Simulation summary

- α-Al2O3 in R-3c, antimony substituting for aluminum, charge +2: DFT-r2SCAN (remark: such values missed their lab check, which had only other elements) initial-state Al 2p core-level shift ΔE_B with respect to the perfect crystal for the atom at 2.8 Å from the defect centre 1.20 eV, initial-state Al 2p BE shift vs. the perfect crystal (avg. of 3 atoms, 2.9 Å from defect center) 0.96 eV, initial-state Al 2p BE shift vs. the perfect crystal (avg. of 2 atoms, 3.3 Å from defect center) 0.77 eV